Computed values

* monoclinic AlBiNbO8Ta (space group P2): GGA-PBEsol (remark: doubtful: the cell and its end members may not have kept one structure) E_mix (ref. Bi2TaNbO8 and Al2TaNbO8, both P2) 86.46 meV/atom